Computed values

a calculation of masses (PBEsol's bands fitted to HSE06's, with spin-orbit coupling) predicts that SrCaPb2S4 (P4mm, no. 99) (carriers: both) (remark: or more) has a HSE06 conduction-band effective mass in the heavy-mass direction of 50 m₀.